First-principles data

r²SCAN predicts that amorphous Ti0.6Al0.4O1.8 on Ge (remark: a learned potential made the glass; this method failed its lab check) has a density of the dielectric of 3.137 g/cc and an electronic dielectric constant of the gate insulator of 3.793.

r²SCAN predicts that amorphous Dy0.7Ta0.3O1.31N0.33 on 4H-SiC (remark: a learned potential made the glass) has a density of the dielectric of 8.465 g/cc and an electronic dielectric constant of the gate insulator of 4.392.

r²SCAN predicts that 4H-SiC covered by a-Al0.7Zr0.3O1.65 (remark: a learned potential made the glass) has a density of the dielectric of 3.708 g/cc and an electronic dielectric constant of the gate insulator of 3.218.

r²SCAN predicts that amorphous Ge0.9In0.1O1.95 on InGaP2 (remark: a learned potential made the glass; this method failed its lab check) has a density of the dielectric of 3.791 g/cc and an electronic dielectric constant of the gate insulator of 2.655.

r²SCAN gives Si covered by a-MgO (remark: a learned potential made the glass; this method failed its lab check) a density of the dielectric of 2.906 g/cc and an electronic dielectric constant of the gate insulator of 2.899.

r²SCAN predicts that amorphous AlGaO3 on GaN (remark: a learned potential made the glass) has a density of the dielectric of 3.887 g/cc and an electronic dielectric constant of the gate insulator of 2.937.

r²SCAN predicts that 4H-SiC covered by a-Si0.9Al0.1O0.78N0.78 (remark: a learned potential made the glass) has a density of the dielectric of 2.574 g/cc and an electronic dielectric constant of the gate insulator of 2.956.

r²SCAN predicts that 4H-SiC covered by a-Pr0.8Al0.2O1.5 (remark: a learned potential made the glass) has a density of the dielectric of 5.816 g/cc and an electronic dielectric constant of the gate insulator of 3.878.

r²SCAN gives 4H-SiC covered by a-In2Ti2O7 (remark: a learned potential made the glass) a density of the dielectric of 5.030 g/cc and an electronic dielectric constant of the gate insulator of 4.481.

r²SCAN predicts that amorphous NdTaO4 on GaN (remark: a learned potential made the glass) has a density of the dielectric of 7.348 g/cc and an electronic dielectric constant of the gate insulator of 4.056.

r²SCAN predicts that SiGe3 covered by a-Dy2Si2O7 (remark: a learned potential made the glass; this method failed its lab check) has a density of the dielectric of 5.435 g/cc and an electronic dielectric constant of the gate insulator of 2.987.

r²SCAN predicts that amorphous Si0.9Al0.1O1.95 on InAs (remark: a learned potential made the glass; this method failed its lab check) has a density of the dielectric of 2.259 g/cc and an electronic dielectric constant of the gate insulator of 2.162.

r²SCAN gives GaAs covered by a-P2O5 (remark: a learned potential made the glass; this method failed its lab check) a density of the dielectric of 1.923 g/cc and an electronic dielectric constant of the gate insulator of 1.993.

r²SCAN gives SiGe covered by a-Ta2O5 (remark: a learned potential made the glass; this method failed its lab check) a density of the dielectric of 6.855 g/cc and an electronic dielectric constant of the gate insulator of 3.909.

r²SCAN predicts that 4H-SiC covered by a-Nd2Zr2O7 (remark: a learned potential made the glass) has a density of the dielectric of 5.946 g/cc and an electronic dielectric constant of the gate insulator of 4.199.

r²SCAN predicts that InGaAs2 covered by a-B0.8Ge0.2O1.37N0.15 (remark: a learned potential made the glass; this method failed its lab check) has a density of the dielectric of 2.180 g/cc and an electronic dielectric constant of the gate insulator of 2.249.

r²SCAN gives GaN covered by a-Si0.5Y0.5O1.27N0.32 (remark: a learned potential made the glass) a density of the dielectric of 3.876 g/cc and an electronic dielectric constant of the gate insulator of 3.309.

r²SCAN gives InP covered by a-Ta2O5 (remark: a learned potential made the glass; this method failed its lab check) a density of the dielectric of 6.855 g/cc and an electronic dielectric constant of the gate insulator of 3.909.

r²SCAN predicts that single-layer MoS2 covered by a-Y0.6Al0.4O1.5 (remark: a learned potential made the glass; this method failed its lab check) has a density of the dielectric of 4.285 g/cc and an electronic dielectric constant of the gate insulator of 3.353.

r²SCAN predicts that InGaAs2 covered by a-Si0.7Y0.3O1.85 (remark: a learned potential made the glass; this method failed its lab check) has a density of the dielectric of 3.134 g/cc and an electronic dielectric constant of the gate insulator of 2.604.

r²SCAN gives amorphous La0.8Mg0.2O1.4 on GaN (remark: a learned potential made the glass) a density of the dielectric of 5.582 g/cc and an electronic dielectric constant of the gate insulator of 3.969.

r²SCAN predicts that GaN covered by a-Ta0.9Sc0.1O2.06N0.23 (remark: a learned potential made the glass) has a density of the dielectric of 6.883 g/cc and an electronic dielectric constant of the gate insulator of 4.237.

r²SCAN gives amorphous Zr0.6Nb0.4O2.2 on GaN (remark: a learned potential made the glass) a density of the dielectric of 4.490 g/cc and an electronic dielectric constant of the gate insulator of 4.114.

r²SCAN predicts that SiGe covered by a-LaO0.91N0.39 (remark: a learned potential made the glass; this method failed its lab check) has a density of the dielectric of 5.761 g/cc and an electronic dielectric constant of the gate insulator of 4.998.

r²SCAN predicts that 4H-SiC covered by a-Ho0.6Ge0.4O1.7 (remark: a learned potential made the glass) has a density of the dielectric of 6.813 g/cc and an electronic dielectric constant of the gate insulator of 3.388.

r²SCAN gives 4H-SiC covered by a-Sm0.6Al0.4O1.5 (remark: a learned potential made the glass) a density of the dielectric of 5.728 g/cc and an electronic dielectric constant of the gate insulator of 3.467.

r²SCAN gives InSb covered by a-BeO0.61N0.26 (remark: a learned potential made the glass; this method failed its lab check) a density of the dielectric of 2.335 g/cc and an electronic dielectric constant of the gate insulator of 3.076.

r²SCAN gives Si covered by a-Ga0.8Ge0.2O1.6 (remark: a learned potential made the glass; this method failed its lab check) a density of the dielectric of 4.736 g/cc and an electronic dielectric constant of the gate insulator of 3.230.

r²SCAN gives amorphous Nd1O0.91N0.39 on 3C-SiC (remark: a learned potential made the glass; this method failed its lab check) a density of the dielectric of 6.301 g/cc and an electronic dielectric constant of the gate insulator of 5.046.

r²SCAN predicts that SiGe covered by a-B2O3 (remark: a learned potential made the glass; this method failed its lab check) has a density of the dielectric of 1.553 g/cc and an electronic dielectric constant of the gate insulator of 1.930.

r²SCAN gives amorphous Zr0.8Al0.2O1.16N0.5 on GaN (remark: a learned potential made the glass) a density of the dielectric of 5.010 g/cc and an electronic dielectric constant of the gate insulator of 5.148.

r²SCAN gives Ge covered by a-Si0.6Al0.4O1.8 (remark: a learned potential made the glass; this method failed its lab check) a density of the dielectric of 2.327 g/cc and an electronic dielectric constant of the gate insulator of 2.228.